With DFT-r2SCAN, we obtain for Al2 Ga1 Ti1 in I4/mmm (remark: metallic, and in good metals electrons carry most of the heat) an electronic thermal conductivity by Wiedemann Franz at 300 K of 74 W/(m K), a bulk over shear modulus of 1.25, a longitudinal sound speed of 7.24 km/s, a transverse sound speed of 4.50 km/s, a mean sound speed of 4.96 km/s, a Debye temperature of 591 K and a minimum lattice thermal conductivity of 1.4 W/(m K). With r2SCAN+U shifted to the HSE06 gap, we obtain for F3 O3 V2 in P1 a refractive index at long wavelengths of 2.13, an electronic permittivity of 4.56, a refractive index at 589 nm of 2.33, a birefringence at long wavelengths of 0.678, a birefringence at 589 nm of 0.888 and a Abbe number of 4.9. With DFT-r2SCAN, we obtain for Al2 N3 Y1 in Cmc2₁ an electron density of states mass of 0.69 m_e, an effective density of conduction states at 300 K of 1.4e+19 per cm³, a distance to the next conduction band of 0.94 eV, a hole mass of 1.5 m_e, a hole density of states mass of 1.5 m_e and an effective density of valence states at 300 K of 4.4e+19 per cm³. With DFT-HSE06, we obtain for LiMgAsO4 in Pnma a calculated least direct gap of 5.79 eV and a calculated band gap with spin-orbit coupling of 5.79 eV. With DFT-r2SCAN, we obtain for Cu5 Ge2 Pd1 in Pbam a mean Bader basin volume (Pd) of 15.7 Å³, a mean Bader basin volume (Cu) of 11.5 Å³ and a mean Bader basin volume (Ge) of 14.6 Å³. With DFT-r2SCAN, we obtain for ordered Zr₀.₈Ti₀.₂Ru in P4/mmm an elastic constant (C11) of 372 GPa, an elastic constant (C12) of 107 GPa, an elastic constant (C13) of 113 GPa, an elastic constant (C33) of 373 GPa, an elastic constant (C44) of 70.0 GPa and an elastic constant (C66) of 71.0 GPa. With DFT-r2SCAN, we obtain for Al1 Cr8 Nb3 in P3m1 a density of 7.41 g/cm³. With DFT-r2SCAN, we obtain for Al4 Au3 La2 Sb1 in P-4m2 a mean Bader charge (La) of 1.53 e, a mean Bader charge (Au) of -2.62 e, a mean Bader charge (Al) of 1.52 e and a mean Bader charge (Sb) of -1.27 e.